Simulation summary

## ZrCd2 [I41/amd], -2.25% biaxial strain in the (001) plane
DFT-r2SCAN results
near-Fermi-level density of states (DOS, window half-width ≈ 0.4 eV): 0.837 states/eV per atom
strain energy per atom: 6.850 meV/atom
mean biaxial stress (tension positive): -2.280 GPa

## Bi4Te4SeS [P2/m], -2.25% uniaxial strain along [010]
vdW-DF3-opt1 results
theoretical minimum direct energy gap: 0.345 eV

## orthorhombic Ta6CrOsRu4 intermetallic [Immm, #71], at a pressure of 3 GPa
DFT-HSE06 results
theoretical Eg: 0.0 eV

## trigonal Ni2InCuSn4 intermetallic [P-3m1, #164]
SevenNet-l3i5 (machine-learned potential) results
frequency of the lowest Γ-point optical mode (negative values denote imaginary frequencies): 43.97 1/cm

## tetragonal CoMn intermetallic [P4/mmm, #123], same cell size and shape as IrMn
DFT-HSE06 results
theoretical Eg: 0.0 eV

## CeCu2Si2 [I4/mmm], at 12 GPa
DFT-r2SCAN results
relative volume change: -7.758 %

## tetragonal CClN [I4mm, #107], at a pressure of 1.5 GPa
r²SCAN+D3(BJ) results
theoretical minimum direct energy gap: 5.371 eV

## tetragonal samarium manganese germanide (SmMnGe) [P4/nmm, #129]
MACE-MPA-0 (machine-learned potential) results
V/N: 20 Å³/atom